Calculated properties

the gas-phase insertion Ti(CH3)Cl3 + SiH2 → Ti(SiH2CH3)Cl3 / transition-state theory with Eckart tunneling on ωB97M-V//ωB97X-D3(BJ) (remark: this method missed its lab check on rates; overstated, as the saddle lies below the reactants; may be far slower at low pressure) / log10(k_∞/cm³ molecule⁻¹ s⁻¹) at 100 °C -13.1 / log10(k_∞/cm³ molecule⁻¹ s⁻¹) at 200 °C -13.1 / log10(k_∞/cm³ molecule⁻¹ s⁻¹) at 300 °C -13.1 / log10(k_∞/cm³ molecule⁻¹ s⁻¹) at 400 °C -13.0
gas-phase reaction Rh(acac) + H₂O → RhH(acac)(OH), acac: acetylacetonate / transition-state theory with Eckart tunneling on PBE0-D3(BJ)//ωB97X-D3(BJ) (remark: the same calculation in ωB97M-V missed its lab check on rates; a ground state's spin is unsure; needs a change of spin, so may be far slower; may be far slower at low pressure) / log10 of the high-pressure rate constant k_∞ (cm³ molecule⁻¹ s⁻¹) on the singlet potential energy surface at T = 100 °C -14.0 / log10 of the high-pressure rate constant k_∞ (cm³ molecule⁻¹ s⁻¹) on the singlet potential energy surface at T = 200 °C -14.0 / log10 of the high-pressure rate constant k_∞ (cm³ molecule⁻¹ s⁻¹) on the singlet potential energy surface at T = 300 °C -13.9 / log10 of the high-pressure rate constant k_∞ (cm³ molecule⁻¹ s⁻¹) on the singlet potential energy surface at T = 400 °C -13.9